Computed values

crystal & system & functional & remark & thermochemical reaction threshold ΔE(0 K) [eV] \\
\hline
NH2⁻ formation from gaseous Nb(NH2)4 by electron-induced ion-pair dissociation, leaving Nb(NH2)3⁺ & - & ωB97M-V//ωB97X-D3(BJ) & not checked against measurements & 9.09 \\
reaction SeHCl(g) + e⁻ → SeH⁺(g) + Cl(g) + 2e⁻ & - & CCSD(T)//ωB97X-D3(BJ) & not checked against measurements & 12.20 \\
gas-phase dissociative ionization e⁻ + Mg(OEt) → Mg⁺ + OEt + 2 e⁻ & - & ωB97M-V//ωB97X-D3(BJ) & not checked against measurements; a structure keeps a stray imaginary mode & 9.89 \\
gas-phase dissociative attachment (e + Al(NH2)3 → NH2 + Al(NH2)2⁻) & - & ωB97M-V//ωB97X-D3(BJ) & not checked against measurements & 3.58 \\
gas-phase ion-pair dissociation e⁻ + HfOBr2 → HfBr2⁺ + O⁻ + e⁻ & - & PBE0-D3(BJ)//ωB97X-D3(BJ) & not checked against measurements & 13.15 \\
gas-phase ion-pair dissociation e⁻ + TaOBr → TaBr⁺ + O⁻ + e⁻ & - & B2GP-PLYP-D3(BJ)//ωB97X-D3(BJ) & not checked against measurements; a ground state's spin is unsure & 14.10 \\
fragmentation of the vapor-phase GaH3(py) complex on electron capture into a GaH3⁻ ion and a pyridine molecule & py: pyridine & PBE0-D3(BJ)//ωB97X-D3(BJ) & not checked against measurements & 0.60 \\
gas-phase ion-pair dissociation e⁻ + SnCl2(NH3) → SnCl(NH3)⁺ + Cl⁻ + e⁻ & - & ωB97M-V//ωB97X-D3(BJ) & not checked against measurements & 6.73 \\
SH⁻ formation from gaseous BBr2(SH) by electron-induced ion-pair dissociation, leaving BBr2⁺ & - & CCSD(T)//ωB97X-D3(BJ) & not checked against measurements & 9.30 \\
gas-phase ion-pair formation e⁻ + LaCl2(SMe) → LaCl2⁺ + SMe⁻ + e⁻ & - & PBE0-D3(BJ)//ωB97X-D3(BJ) & not checked against measurements & 7.91 \\
the gas-phase dissociative ionization e⁻ + W(C6H6) → W + C6H6⁺ + 2 e⁻ & - & CCSD(T)//ωB97X-D3(BJ) & not checked against measurements; a large triples correction; a ground state's spin is unsure & 11.38 \\
gas-phase dissociative electron attachment e⁻ + SiMe2(SH) → SiMe2 + SH⁻ & - & CCSD(T)//ωB97X-D3(BJ) & not checked against measurements & 0.56 \\
gas-phase dissociative electron attachment e⁻ + SnH2(tBu) → SnH(tBu)⁻ + H & - & PBE0-D3(BJ)//ωB97X-D3(BJ) & not checked against measurements & 0.90 \\
gas-phase ion-pair formation e⁻ + FeCp(SiH3)(CO) → FeCp(SiH3)⁻ + CO⁺ + e⁻ & - & B2GP-PLYP-D3(BJ)//ωB97X-D3(BJ) & not checked against measurements; spin-contaminated & 14.00 \\
gas-phase ion-pair formation e⁻ + SeMeCl → SeMe⁺ + Cl⁻ + e⁻ & - & B2GP-PLYP-D3(BJ)//ωB97X-D3(BJ) & not checked against measurements & 7.84 \\
ion-pair dissociation of gaseous Ga(OAc) into Ga⁺ and OAc⁻ by electron impact & - & PBE0-D3(BJ)//ωB97X-D3(BJ) & not checked against measurements & 7.54 \\